DFT results

PBEsol+D3(BJ) gives BaSrGa2 in P4/mmm (remark: doubtful: it includes the strain energy of another functional's geometry) a ΔHf of -0.35 eV atom⁻¹. AM05 gives NbTaLi2O6 in Imm2, No. 44 a hole effective mass (harmonic mean over directions) of 1.667 m₀. r2SCAN gives Ta3Cr in Immm a softest optical mode frequency at q = 0 (negative if unstable) of 132.8 cm-1. rSCAN predicts that InCaSiH in P3m1, No. 156 has a conduction-band effective mass of 0.26 m₀.